Pb2ScTaO6 (lead scandium tantalate) (space group Pmm2, #25) by rev-vdW-DF2 => volume per atom 14 A^3/atom
InAl2P3 (space group Pmm2) by MS2 => volume per atom 22 A^3/atom